Simulation summary

| crystal | symmetry | functional | ρ_calc [g/cm³] | mean nearest-neighbor separation [angstrom] | unit-cell parameter a [angstrom] | unit cell dimension c [angstrom] | avg. distance from In to its 4 NNs [angstrom] |
|---|---|---|---|---|---|---|---|
| Zr3Rh2PdIn3 intermetallic | P-62m, #189 | DFT (r2SCAN) | 9.018 | 2.771 | 7.580 | 3.443 | 2.736 |